Within r2SCAN+rVV10, TiVB4 (space group P6/mmm) (1 + 1 superlattice) is found to have a DOS within ~0.4 eV of EF of 0.307 states/eV per atom.

Within AM05, ZrVGe (space group P4/nmm) is found to have a DOS within ~0.4 eV of EF of 0.519 states/eV per atom.

Within r2SCAN, TaSi5Mo2Ru4 (space group #139) is found to have a DOS within ~0.4 eV of EF of 0.451 states/eV per atom.

Within LDA (VWN), PtAlGe (space group #216) (remark: doubtful) is found to have a DOS within ~0.4 eV of EF of 0.317 states/eV per atom.

Within r2SCAN, Ta6Mn4CoPd (space group #139) is found to have a DOS within ~0.4 eV of EF of 0.554 states/eV per atom, a spin polarization near the Fermi level of 9.52 % and a maximum atom-resolved spin moment of 1.700 μ_B.

Within optB86b-vdW, ScAgIn (space group #38) is found to have a DOS within ~0.4 eV of EF of 0.729 states/eV per atom.

In the lab, MnS2 (pyrite, Pa-3) shows an ordered moment of 5 μB (for Mn). Within LDA, manganese disulphide (space group #205) is found to have a DOS within ~0.4 eV of EF of 0.795 states/eV per atom, a spin polarization near the Fermi level of -95.57 % and a maximum atom-resolved spin moment of 1.031 μ_B.

ordered WNbGe1.5Si2.5 (space group #99) was studied in LDA, where its DOS within ~0.4 eV of EF equals 0.264 states/eV per atom.

ScRh3B2 (space group #191) was studied in r2SCAN, where its DOS within ~0.4 eV of EF equals 0.406 states/eV per atom.

Within LDA, WTe3Se8 (space group #166) (under 4 GPa) is found to have a DOS within ~0.4 eV of EF of 0.395 states/eV per atom.

Y4Cu2LiAgC2 (space group #139) was studied in r2SCAN, where its DOS within ~0.4 eV of EF equals 0.676 states/eV per atom, its maximum phonon frequency at Γ (simulation cell) equals 687.5 cm-1 and its excess enthalpy over a mechanical mixture of P4/mmm Y2CuAgC and P4/mmm Y2CuLiC equals -5.523 meV per atom.

Within GFN1-xTB (tight binding), Si5C (space group #187) is found to have a DOS within ~0.4 eV of EF of 0.140 states/eV per atom.

Co3NiCu2In2 (space group Fmmm) was studied in r2SCAN+rVV10 (remark: doubtful: it relaxed to a cell whose proportions differ from the given one's by over 8%), where its DOS within ~0.4 eV of EF equals 0.545 states/eV per atom, its spin polarization near the Fermi level equals -36.47 %, its maximum atom-resolved spin moment equals 1.769 μ_B and its excess enthalpy over a mechanical mixture of P4/mmm Ni2CuIn and P4/mmm Co2CuIn equals 16.60 meV per atom.

Ba2Ga3Si (space group P6/mmm) (-1% biaxial strain in the (11-20) plane) was studied in PBEsol, where its DOS within ~0.4 eV of EF equals 0.516 states/eV per atom, its energy relative to the unstrained structure equals 1.722 meV per atom and its mean in-plane normal stress in the tension-positive convention equals -1.090 GPa.

Within PBEsol+D3(BJ), Ga3N2As (space group P3m1) (+2% biaxial strain in the (10-10) plane, other dimensions held) is found to have a DOS within ~0.4 eV of EF of 0.112 states/eV per atom.

Within HSE06, CaNi2P2 (space group #139) is found to have a DOS within ~0.4 eV of EF of 0.324 states/eV per atom.

Within HSE06, 312 MAX phase Ti3C2Ge (biaxially strained by -1.6% in the (0001) plane) is found to have a DOS within ~0.4 eV of EF of 0.255 states/eV per atom.

CaSn2 (space group P21/m) was studied in HSE06, where its DOS within ~0.4 eV of EF equals 0.453 states/eV per atom.

Within r2SCAN, Ga2Al2Sb3P7 (space group Imm2) is found to have a DOS within ~0.4 eV of EF of 0.242 states/eV per atom.

Nb3GaC2 (space group #194) was studied in SOGGA11, where its DOS within ~0.4 eV of EF equals 0.348 states/eV per atom.

FeBe3 (space group #123) (uniaxial [110] strain of +1.6%, laterally clamped) was studied in rev-vdW-DF2 (remark: not the ground state), where its DOS within ~0.4 eV of EF equals 0.546 states/eV per atom, its maximum atom-resolved spin moment equals 1.038 μ_B, its energy relative to the unstrained structure equals 2.262 meV per atom and its axial stress under uniaxial loading (tensile positive) equals 5.096 GPa.

Zr3CuAu2Ga3Sn3 (space group #2) (biaxially strained by -3% in the (010) plane) was studied in WC, where its DOS within ~0.4 eV of EF equals 0.425 states/eV per atom.

Within LDA (VWN), IrSi2 (space group #58) is found to have a DOS within ~0.4 eV of EF of 0.344 states/eV per atom.

Hf4Nb4NiPd3 (space group I4mm) was studied in r2SCAN, where its DOS within ~0.4 eV of EF equals 0.751 states/eV per atom and its excess enthalpy over a mechanical mixture of P4/nmm HfNbPd and P4/nmm HfNbNi equals 9.698 meV per atom.

NbRh2Sn (space group I4/mmm) was studied in HSE06, where its DOS within ~0.4 eV of EF equals 0.475 states/eV per atom and its maximum phonon frequency at Γ (simulation cell) equals 254.5 cm-1.

Within WC, Ca2Co4B4ON (space group #65) is found to have a DOS within ~0.4 eV of EF of 0.525 states/eV per atom.

Within r2SCAN, PdPtZn10 (space group #12) is found to have a DOS within ~0.4 eV of EF of 0.233 states/eV per atom.

Ta4Cu2Ni (space group Cmmm) was studied in PBEsol, where its DOS within ~0.4 eV of EF equals 0.885 states/eV per atom, its maximum phonon frequency at Γ (simulation cell) equals 316.4 cm-1 and its excess enthalpy over a mechanical mixture of P6/mmm Ta4Cu3 and P6/mmm Ta4Ni3 equals 15.68 meV per atom.

Hf3Ag2AuZn6 (space group Immm) was studied in r2SCAN, where its DOS within ~0.4 eV of EF equals 0.387 states/eV per atom, its Hill-averaged shear modulus GH equals 36.96 GPa, its Young's modulus E in the Hill approximation equals 100.9 GPa, its maximum phonon frequency at Γ (simulation cell) equals 203.2 cm-1, its excess enthalpy over a mechanical mixture of Fm-3m HfAgZn2 and Fm-3m HfAuZn2 equals -1.033 meV per atom and its Poisson's ratio (Voigt–Reuss–Hill average) equals 0.364.

Within optB88-vdW, Pt3RhCu2Al6 (space group #107) is found to have a DOS within ~0.4 eV of EF of 0.349 states/eV per atom.

Within LDA, CdO (space group P63/mmc) is found to have a DOS within ~0.4 eV of EF of 0.255 states/eV per atom.

Within LDA, WIn2BiO8 (space group Cmmm) is found to have a DOS within ~0.4 eV of EF of 0.109 states/eV per atom.